{"compound": "Ru-Al compound Ru2Al3", "space_group": "I4/mmm, no. 139", "system": "vacancy-mediated migration of magnesium, occupying the Ru lattice site, associated with a missing Ru atom", "method": "RPBE on r2SCAN geometries", "remark": "not checked against measurements", "Eb(solute–vacancy), with Eb > 0 for attraction [eV]": 0.34}
{"compound": "ruthenium monosilicide", "space_group": "Pm-3m, no. 221", "system": "vacancy-mediated migration of rhenium, occupying the Si lattice site, associated with a missing Si atom", "method": "optB86b-vdW on r2SCAN geometries", "remark": "not checked against measurements; may not be converged with the cell's size", "Eb(solute–vacancy), with Eb > 0 for attraction [eV]": 0.32}
{"compound": "tungsten carbide", "space_group": "P-6m2, no. 187", "system": "vacancy-mediated migration of rhodium, occupying the W lattice site, associated with a missing W atom", "method": "optB86b-vdW on r2SCAN geometries", "remark": "not checked against measurements", "Eb(solute–vacancy), with Eb > 0 for attraction [eV]": 0.63}
{"compound": "titanium disilicide", "space_group": "Fddd, no. 70", "system": "vacancy-mediated migration of osmium, replacing titanium, with a titanium-site vacancy as its partner, axes labelled in order of increasing length a, b, c", "method": "optB86b-vdW on r2SCAN geometries", "remark": "not checked against measurements", "Eb(solute–vacancy), with Eb > 0 for attraction [eV]": 0.36}
{"compound": "ditantalum nitride", "space_group": "P-31m, no. 162", "system": "vacancy-mediated migration of iridium, occupying the Ta lattice site, associated with a missing Ta atom", "method": "DFT (r2SCAN)", "remark": "not checked against measurements", "Eb(solute–vacancy), with Eb > 0 for attraction [eV]": 0.33}
{"compound": "molybdenum disilicide", "space_group": "I4/mmm, no. 139", "system": "vacancy-mediated migration of antimony, occupying the Si lattice site, associated with a missing Si atom", "method": "PBEsol on r2SCAN geometries", "remark": "not checked against measurements; may not be converged with the cell's size", "Eb(solute–vacancy), with Eb > 0 for attraction [eV]": 0.91}
{"compound": "tantalum nitride", "space_group": "P-62m, no. 189", "system": "vacancy-mediated migration of aluminum, occupying the Ta lattice site, associated with a missing Ta atom", "method": "RPBE on r2SCAN geometries", "remark": "not checked against measurements; may not be converged with the cell's size", "Eb(solute–vacancy), with Eb > 0 for attraction [eV]": -0.30}
{"compound": "hafnium carbide", "space_group": "Fm-3m, no. 225", "system": "vacancy-mediated migration of iron, occupying the C lattice site, associated with a missing C atom", "method": "RPBE on r2SCAN geometries", "remark": "not checked against measurements", "Eb(solute–vacancy), with Eb > 0 for attraction [eV]": 0.21}
{"compound": "zirconium carbide", "space_group": "Fm-3m, no. 225", "system": "vacancy-mediated migration of tantalum, occupying the Zr lattice site, associated with a missing Zr atom", "method": "optB86b-vdW on r2SCAN geometries", "remark": "not checked against measurements", "Eb(solute–vacancy), with Eb > 0 for attraction [eV]": 0.16}
{"compound": "platinum dialuminide", "space_group": "Fm-3m, no. 225", "system": "vacancy-mediated migration of lanthanum, occupying the Al lattice site, associated with a missing Al atom", "method": "optB86b-vdW on r2SCAN geometries", "remark": "not checked against measurements; may not be converged with the cell's size; the host rearranges differently round the pair and the lone vacancy", "Eb(solute–vacancy), with Eb > 0 for attraction [eV]": 1.40}
{"compound": "titanium monosilicide", "space_group": "Pnma, no. 62", "system": "vacancy-mediated migration of vanadium, Ti-site substitution plus Ti vacancy, b < c < a cell convention", "method": "optB86b-vdW on r2SCAN geometries", "remark": "not checked against measurements", "Eb(solute–vacancy), with Eb > 0 for attraction [eV]": 0.17}
{"compound": "nickel disilicide", "space_group": "Fm-3m, no. 225", "system": "vacancy-mediated migration of potassium, occupying the Si lattice site, associated with a missing Si atom", "method": "PBEsol on r2SCAN geometries", "remark": "not checked against measurements", "Eb(solute–vacancy), with Eb > 0 for attraction [eV]": 1.82}